Formula; Space group; System; Theory; Result
Co5Mo2Cr; Cmmm; -; PBEsol+DMFT; "largest long-lived d-shell local moment in the paramagnetic state 0.637 μ_B; largest instantaneous d-shell magnetic moment 2.092 μ_B; quasiparticle mass enhancement factor m*/m_b 1.602"
strontium orthogermanate; Fddd; (010) facet, 10.4 Å film; optB86b-vdW; electron affinity 2.75 eV
Hf3Rh2NiGa3; P-62m; -; PBEsol; volume 15.9 Å³/atom
ruthenium triiodide; P-31m; neutral Ru vacancy (VRu), 24-atom cell; HSE06+D3(BJ); "net spin magnetisation per cell 8 μ_B; largest local magnetic moment (spin contribution) 1.057 μ_B"